Simulation summary

| crystal | case | method | remark | q(E_F = E_VBM), 4H-SiC [e] | stable charge state at the CBM of 4H-SiC [e] |
|---|---|---|---|---|---|
| O_i near the SiO2/4H-SiC interface on the polar c-plane faces | 3.1 Å into the amorphous SiO2 from interface 1, the Si face, (0001), of 4H-SiC against SiO2, bonded to 1 O + 1 Si at charge 0, bonded to 2 Si at charge -2 | r2SCAN | one site in one model; shallow levels aren't counted | 0.00 | -2 |